Calculated properties

We ran HSE06 (partly with r2SCAN force constants) + T-matrix and Boltzmann transport on Co in an interstitial position in 3C-SiC (charge state -1, free-carrier scattering neglected) (remark: the same calculation in r2SCAN missed its lab check on dopants that give free carriers; the defect's scattering is probably a little low; may not be converged in the phonon mesh) and found that its lattice thermal conductivity at 300 K (1e17 defects/cm³) is 539 W/(m K), its lattice thermal conductivity at 300 K (1e18 defects/cm³) is 518 W/(m K), its lattice thermal conductivity at 300 K (1e19 defects/cm³) is 421 W/(m K), its lattice thermal conductivity at 300 K (1e20 defects/cm³) is 239 W/(m K) and its lattice thermal conductivity at 300 K (1e21 defects/cm³) is 93.8 W/(m K).
When a La-on-B substitution in c-BP (charge state +1, 1 unpaired electron, off-center La, free-carrier scattering neglected, defect concentration 1×10²⁰ cm⁻³) is calculated with HSE06 (partly with r2SCAN force constants) + T-matrix and Boltzmann transport (remark: the same calculation in r2SCAN missed its lab check on dopants that give free carriers; leaves out scattering by the defect's spin or reorientation; rough, as its electronic state depends on the k-points), the lattice thermal conductivity at 300 K (free paths limited by boundaries to 20 nm) is 24.2 W/(m K), the lattice thermal conductivity at 300 K (free paths limited by boundaries to 100 nm) is 47.2 W/(m K) and the lattice thermal conductivity at 300 K (free paths limited by boundaries to 1000 nm) is 66.5 W/(m K).
When a N-on-O substitution in wurtzite ZnO (defect conc. 1E20/cm3, q = +1, 2 unpaired e⁻, directional avg., excl. free-carrier scattering) is calculated with r2SCAN + T-matrix and Boltzmann transport (remark: this method missed its lab check on dopants that give free carriers; the defect's scattering is probably a little low; leaves out scattering by the defect's spin or reorientation; sensitive to a small gap between the defect's levels), the lattice thermal conductivity at 300 K (free paths limited by boundaries to 20 nm) is 9.65 W/(m K), the lattice thermal conductivity at 300 K (free paths limited by boundaries to 100 nm) is 17.3 W/(m K) and the lattice thermal conductivity at 300 K (free paths limited by boundaries to 1000 nm) is 25.9 W/(m K).
When As on Se's site in zinc-blende ZnSe (F-43m) (charge -1, no free-carrier scattering) is calculated with HSE06 (partly with r2SCAN force constants) + T-matrix and Boltzmann transport (remark: the same calculation in r2SCAN missed its lab check on dopants that give free carriers; the defect's scattering is probably a little low; the change in the bonds probably reaches beyond the atoms calculated), the lattice thermal conductivity at 300 K (1e17 defects/cm³) is 17.5 W/(m K), the lattice thermal conductivity at 300 K (1e18 defects/cm³) is 17.5 W/(m K), the lattice thermal conductivity at 300 K (1e19 defects/cm³) is 17.4 W/(m K), the lattice thermal conductivity at 300 K (1e20 defects/cm³) is 16.5 W/(m K) and the lattice thermal conductivity at 300 K (1e21 defects/cm³) is 12.5 W/(m K).
We ran PBEsol (partly with r2SCAN force constants) + T-matrix and Boltzmann transport on a Mn-on-Ga substitution in zinc indium gallium oxide (ZnInGaO₄) (R3m) (ordered structural model, uncharged, 4 unpaired electrons per defect, orientation-averaged) (remark: the same calculation in r2SCAN missed its lab check; leaves out scattering by the defect's spin or reorientation; the real, disordered material conducts heat much less well) and found that its lattice thermal conductivity at 300 K (1e17 defects/cm³) is 22.7 W/(m K), its lattice thermal conductivity at 300 K (1e18 defects/cm³) is 22.7 W/(m K), its lattice thermal conductivity at 300 K (1e19 defects/cm³) is 22.7 W/(m K), its lattice thermal conductivity at 300 K (1e20 defects/cm³) is 22.0 W/(m K) and its lattice thermal conductivity at 300 K (1e21 defects/cm³) is 18.7 W/(m K).
When a Na-on-Ga substitution in wurtzite GaN (q = +1, S = 3/2, without phonon–carrier scattering, n_def = 1×10²⁰ cm⁻³) is calculated with HSE06 (partly with r2SCAN force constants) + T-matrix and Boltzmann transport (remark: the same calculation in r2SCAN missed its lab check on dopants that give free carriers; the defect's scattering is probably a little low; leaves out scattering by the defect's spin or reorientation; the change in the bonds probably reaches beyond the atoms calculated; from a small supercell, whose images affect the defect strongly), the lattice thermal conductivity at 300 K (perpendicular to c) is 85.0 W/(m K) and the lattice thermal conductivity at 300 K (along c) is 83.7 W/(m K).
We ran PBEsol (partly with r2SCAN force constants) + T-matrix and Boltzmann transport on F in an interstitial position in corundum-type Ga₂O₃ (q = -1, n_def = 1 × 10²⁰ cm⁻³, no scattering by free carriers) (remark: the same calculation in r2SCAN missed its lab check on dopants that give free carriers; the defect's scattering is probably a little low) and found that its lattice thermal conductivity at 300 K (perpendicular to c) is 14.0 W/(m K) and its lattice thermal conductivity at 300 K (along c) is 14.6 W/(m K).
We ran r2SCAN + T-matrix and Boltzmann transport on Si on O's site in bixbyite In2O3 (Ia-3) (charge +4, Si relaxed off the site, like an interstitial beside a vacancy, no free-carrier scattering, 1e20 defects/cm³) (remark: this method missed its lab check on dopants that give free carriers) and found that its lattice thermal conductivity at 300 K (with only the defect's mass change) is 13.4 W/(m K).
We ran HSE06 (partly with r2SCAN force constants) + T-matrix and Boltzmann transport on As in an interstitial position in wurtzite BeO (P6₃mc) (defects of charge +3 at 1×10²⁰ cm⁻³, no scattering by free electrons or holes, mean over crystal directions) (remark: the same calculation in r2SCAN missed its lab check on dopants that give free carriers; the defect's scattering is probably a little low) and found that its lattice thermal conductivity at 300 K (with only the defect's force-constant change, as if it had no mass) is 126 W/(m K).
When As on O's site in rutile SnO2 (P42/mnm) (charge +3, As relaxed off the site, like an interstitial beside a vacancy, no free-carrier scattering, 1e20 defects/cm³, averaged over directions) is calculated with PBEsol (partly with r2SCAN force constants) + T-matrix and Boltzmann transport (remark: the same calculation in r2SCAN missed its lab check on dopants that give free carriers; the defect's scattering is probably a little low), the lattice thermal conductivity at 300 K (free paths limited by boundaries to 20 nm) is 7.00 W/(m K), the lattice thermal conductivity at 300 K (free paths limited by boundaries to 100 nm) is 10.0 W/(m K) and the lattice thermal conductivity at 300 K (free paths limited by boundaries to 1000 nm) is 13.3 W/(m K).
We ran PBEsol (partly with r2SCAN force constants) + T-matrix and Boltzmann transport on a Cr-on-In substitution in zinc-blende InAs (q = +1, S = 2/2, without phonon–carrier scattering, n_def = 1×10²⁰ cm⁻³) (remark: the same calculation in r2SCAN missed its lab check on dopants that give free carriers; leaves out scattering by the defect's spin or reorientation; the host's gap nearly or wholly closes in this functional; sensitive to a small gap between the defect's levels) and found that its lattice thermal conductivity at 300 K (with only the defect's mass change) is 17.9 W/(m K).
We ran PBEsol (partly with r2SCAN force constants) + T-matrix and Boltzmann transport on Ar in an interstitial position in diamond (C) (neutral charge state, defect density 1×10²⁰ cm⁻³) (remark: the same calculation in r2SCAN missed its lab check; from a small supercell, whose images affect the defect strongly) and found that its lattice thermal conductivity at 300 K (free paths limited by boundaries to 20 nm) is 60.7 W/(m K), its lattice thermal conductivity at 300 K (free paths limited by boundaries to 100 nm) is 152 W/(m K) and its lattice thermal conductivity at 300 K (free paths limited by boundaries to 1000 nm) is 285 W/(m K).
We ran r2SCAN + T-matrix and Boltzmann transport on interstitial W in BN (F-43m) (neutral, 1e20 defects/cm³) (remark: this method missed its lab check) and found that its lattice thermal conductivity at 300 K (with only the defect's force-constant change, as if it had no mass) is 214 W/(m K).
We ran r2SCAN + T-matrix and Boltzmann transport on a B-on-Hf substitution in monoclinic HfO₂ (P2₁/c) (defect charge +3, off-center B resembling an interstitial next to a vacancy, scattering by free carriers excluded, 1e20 defects per cm³, mean over crystal directions) (remark: this method missed its lab check on dopants that give free carriers; the defect's scattering is probably a little low; the host's anharmonic force constants fit less well than usual) and found that its lattice thermal conductivity at 300 K (with only the defect's force-constant change) is 8.63 W/(m K).
We ran PBEsol (partly with r2SCAN force constants) + T-matrix and Boltzmann transport on a C-on-N substitution in β-Si₃N₄ (C at the 2c N site on the threefold axis, relaxed off-centre, charge +1, free-carrier scattering excluded, defect density 1×10²⁰ cm⁻³, isotropic average) (remark: the same calculation in r2SCAN missed its lab check on dopants that give free carriers; this method makes the pure crystal's conductivity far too high) and found that its lattice thermal conductivity at 300 K (with only the defect's mass change) is 162 W/(m K).